DFT results

## hexagonal LiRhB2 in P-6m2, hexagonal, phosphorus incorporated on the boron sublattice (P(B)), on 1 of 12 sublattice sites
DFT (PBE) results
remark: doubtful: it includes the strain energy of another functional's geometry
substitution energy E_sub: 1.0 eV

## trigonal Ga5AlN6 in P3m1, trigonal, phosphorus incorporated on the nitrogen sublattice (P(N)) (site 2 of 6), on 1 of 24 sublattice sites
PET-OMAD-S (machine-learned potential) results
substitution energy E_sub: 2.6 eV

## cubic Au (gold) in Fm-3m, cubic, substitutional cobalt dopant (Co(Au)), on 1 of 27 sublattice sites
DFT-LDA results
substitution energy E_sub: 1.1 eV

## orthorhombic InGaAlP3 in Imm2, orthorhombic, antimony incorporated on the phosphorus sublattice (Sb(P)) (next to 2 Al and 2 In), on 1 of 15 sublattice sites
MACE-MPA-0 (machine-learned potential) results
substitution energy E_sub: 0.9 eV

## LaB6 in Pm-3m, Zr substituting for La, 1 in 4
PET-MAD-S 1.6 (machine-learned potential) results
substitution energy E_sub: 3.0 eV

## trigonal ordered W0.5Mo0.5Al5 in P312, trigonal, gallium incorporated on the aluminum sublattice (Ga(Al)) (site 2 of 5), on 1 of 30 sublattice sites
r2SCAN meta-GGA results
remark: doubtful: it includes the strain energy of another functional's geometry
substitution energy E_sub: 0.5 eV

## HfZrN2 in P-3m1, Bi substituting for Zr, 1 in 8
LAK results
remark: doubtful: it includes the strain energy of another functional's geometry
substitution energy E_sub: 7.3 eV

## Ga4Al2As5Sb in P3m1, Si substituting for As (site 2 of 5), 1 in 15
DFT (PBEsol) results
remark: doubtful: it includes the strain energy of another functional's geometry
substitution energy E_sub: 1.5 eV

## rhombohedral Si2CGe in R3m, rhombohedral, gallium incorporated on the silicon sublattice (Ga(Si)) (3-fold site), on 1 of 14 sublattice sites
PET-MAD-S 1.6 (machine-learned potential) results
substitution energy E_sub: -1.0 eV

## trigonal Rh3Si2 in P-3m1, trigonal, platinum incorporated on the rhodium sublattice (Pt(Rh)) (12-fold site), on 1 of 18 sublattice sites
DFT (PBEsol) results
substitution energy E_sub: 0.2 eV

## WMoTe4 in P-6m2, Se substituting for Te (next to 3 Mo), 1 in 16
rev-vdW-DF2 results
substitution energy E_sub: -0.6 eV

## cubic calcium fluoride, selenium incorporated on the fluorine sublattice (Se(F)), on 1 of 16 sublattice sites
r2SCAN meta-GGA results
remark: doubtful: the cells may differ in a second way, such as a distortion that only some of them made, so their differences needn't come from the stated change
substitution energy E_sub: 8.7 eV

## orthorhombic ordered In0.25Ga0.75As in Amm2, orthorhombic, tin incorporated on the indium sublattice (Sn(In)), on 1 of 4 sublattice sites
r2SCAN meta-GGA results
remark: doubtful
substitution energy E_sub: 1.2 eV

## trigonal HfNbAlC in P-3m1, trigonal, nitrogen incorporated on the carbon sublattice (N(C)) (next to 6 Hf), on 1 of 8 sublattice sites
r2SCAN meta-GGA results
remark: doubtful
substitution energy E_sub: -1.9 eV

## Si4GeC3 in P-43m, P substituting for Ge, 1 in 4
BLYP results
remark: doubtful: it includes the strain energy of another functional's geometry
substitution energy E_sub: -2.3 eV

## tetragonal Ti2WAl9 in P4/mmm, tetragonal, scandium incorporated on the titanium sublattice (Sc(Ti)), on 1 of 4 sublattice sites
DFT (PBEsol) results
substitution energy E_sub: -0.3 eV